First-principles data

- monoclinic ZrO2 (P21/c), C on O's site next to N on O's site, charge +2, spin 1/2, on the O site with 3 Zr at a mean 2.09 Å and the O site with 3 Zr at a mean 2.09 Å, about C1 symmetry, nucleus: O with 4 Zr at 2.09 to 2.32 Å, 4.09 Å from the atom with the most spin: PBEsol on HSE06 geometries isotropic ¹⁷O hyperfine coupling a -6.83 MHz, axial ¹⁷O hyperfine coupling b (A∥ = a + 2b) -2.88 MHz, quadrupole coupling eQVzz/h of ¹⁷O 0.66 MHz, net spin on the atom (in its Voronoi cell) 0.022 electrons
- homogeneous gas-phase step Cu(Me-amd) + NH2 ⟶ Cu(CH3NC(CH2)NCH3) + NH3, with Me-amd = N,N'-dimethylacetamidinate, Me-amd: N,N'-dimethylacetamidinate: transition-state theory with Eckart tunneling on PW6B95-D3(BJ)//ωB97X-D3(BJ) (remark: not checked against measurements; overstated, as the saddle lies below the reactants; the pair may be trapped as a complex) log10 of the rate constant in cm³ molecule⁻¹ s⁻¹ (100 °C, high-pressure limit) -13.6, log10 of the rate constant in cm³ molecule⁻¹ s⁻¹ (200 °C, high-pressure limit) -13.9, log10 of the rate constant in cm³ molecule⁻¹ s⁻¹ (300 °C, high-pressure limit) -14.0, log10 of the rate constant in cm³ molecule⁻¹ s⁻¹ (400 °C, high-pressure limit) -14.1
- 4H-SiC(1-100)/SiO2 interface structure, C atom (bonded to 4 Si at 1.80 to 1.91 Å; 1.8 Å from the defect's centre; 0.3 Å into the 4H-SiC from the interface) at a Si dangling bond (backed by three C) (charge +1; 0.6 Å into the 4H-SiC from the interface) in a stack: HSE06 ΔSCF (remark: atoms' shifts narrowly missed their lab check; one small model of the interface) core-level C 1s binding-energy shift (relative to the same atom without the defect) 1.06 eV
- bond-cleaving attack of HF, accompanied by H3PO4, on the Si–N bond of the Si3N4 cluster model Si(NH2)2(OH)-NH2 in water, 1 M pre-complexed etchant, +3 explicit H2O, associative route: PBE0-D3(BJ)/SMD//B3LYP-D4 (remark: this method missed its lab check) Gibbs energy of the fourth transition state relative to the separated reactants (Si-O forms, 25 °C) -59.5 kJ/mol, Gibbs energy of the fifth intermediate relative to the separated reactants (adduct, 25 °C) -102.0 kJ/mol, Gibbs energy of the sixth intermediate relative to the separated reactants (adduct, 25 °C) -137.0 kJ/mol, Gibbs energy of the sixth transition state relative to the separated reactants (Si-N breaks, 25 °C) -99.8 kJ/mol, Gibbs energy of the product complex relative to the separated reactants (25 °C) -143.3 kJ/mol
- NbSi2 (P6222), Li migration by the vacancy mechanism, on Si's site, paired with a vacancy of Si, rich limits set by the pure elements or spontaneous vacancies, ignoring other compounds: RPBE on r2SCAN geometries (remark: the same calculation in r2SCAN missed its lab check; diffusion in real samples may be far faster) activation energy of diffusion with equilibrium vacancies (Nb-rich) 2.19 eV, activation energy of diffusion with equilibrium vacancies (Si-rich) 2.98 eV
- cubic SrTiO3 (Pm-3m) with Y at 12.5% of the Sr positions and a dopant density of 2.1 × 10²¹ /cm³, periodic dopants in charge state q = 0, undoped lattice parameters from r2SCAN, w/o SOC: LAK on r2SCAN geometries (remark: the same calculation in HSE06 missed its lab check; forms that distort the whole host were lower) theoretical change in the band gap (undoped host with as many electrons in jellium) 0.181 eV, optical effective mass (undoped host with as many electrons in jellium) 0.824 m_e, unscreened plasma energy (undoped host with as many electrons in jellium) 1.87 eV
- Ge(111) with a single fluorine atom chemisorbed on each first-layer germanium atom, etch step (*Ge)GeF3 + H2O(g) → *GeH + GeF3(OH)(g) (H2O breaking the last Ge-Ge back bond; once the site has reacted with 2 F2), computational cell spanning 1.25 nm² in the surface plane: r2SCAN+rVV10 (remark: this method missed its lab check on barriers; a higher saddle may lie on the way; an adsorbed atom starts beneath the surface; may include the relief of strain in an etched pit; other bonds change too) reverse barrier (from the adsorbed products) 0.68 eV
- amorphous In-Zn mixed oxide with a molar In-to-Zn ratio of 1:5, O atom (bonded to 1 In and 3 Zn; 2.13 Å from the defect) at an O vacancy with one H 4.0 Å away (charge -1; as H on metal; the missing O was bonded to 4 Zn; the metals nearest to the vacant site are In at 1.9 Å, Zn at 2.0 Å, Zn at 2.0 Å, Zn at 2.0 Å and In at 3.2 Å): r2SCAN (remark: such values missed their lab check; a learned potential made the glass; it may ionize in a larger cell; metals trap two of the electrons, and in HSE06 such forms are almost never as stable as charge +1) quadrupole coupling C_Q of ¹⁷O 1.97 MHz, field-gradient asymmetry η 0.86
- Al2O3/In0.5Ga0.5As(001) stack (cation-terminated substrate), O atom (bonded to 1 Si at 1.57 Å and 1 Al at 1.90 Å with an angle of 151°; bonded to the added Si; 0.4 Å into the amorphous Al2O3 from the interface) at a Ga dangling bond (backed by two As and one O) with Si in place of the Ga (charge +2; 0.9 Å into the In0.5Ga0.5As from the interface) in a stack: HSE06 (remark: one small model of the interface; the alloy is an ordered stand-in; includes a wider rearrangement of the stack; the defect has rebonded away from its first site) intrinsic-atomic-orbital (IAO) charge of O (ground state) -0.83 e
- amorphous Ga-Zn mixed oxide with a molar Ga-to-Zn ratio of 5:1, Ga atom (bonded to 5 O; 2.62 Å from the defect) at an O vacancy (charge +2; the missing O was bonded to 3 Ga; nearest metals Ga at 1.8 Å, Ga at 1.9 Å, Ga at 2.6 Å, Ga at 3.2 Å and Ga at 3.3 Å): HSE06 on r2SCAN geometries (remark: such values missed their lab check; a learned potential made the glass; includes a lasting rearrangement of the glass) quadrupole coupling C_Q of ⁷¹Ga -25.6 MHz
- Ag_3 cluster on the clean RuAl(110) surface, no reaction with the surface: PBEsol (remark: the same calculation in r2SCAN+rVV10 missed its lab check) energy of the heaped or upright form less the flat-lying form 1.18 eV
- beta-Si3N4 (P63/m), B_Si-V_N, 3-fold Si-coordinated N site, mean distance 1.73 Å, total magnetic moment 1 μB for q = -1 and 0 μB for q = -2: r2SCAN (remark: one charge is never the lowest (negative U); the pair isn't bound at some charges; one vibration describes it poorly; such values missed their lab check) Huang Rhys factor (charge -1, from the geometry of charge -2) 41, effective phonon energy (charge -1, along the -1/-2 configuration coordinate) 41 meV, Huang Rhys factor (charge -2, from the geometry of charge -1) 33, effective phonon energy (charge -2, along the -1/-2 configuration coordinate) 50 meV, emission width at 0 K (hole capture at charge -2) 0.55 eV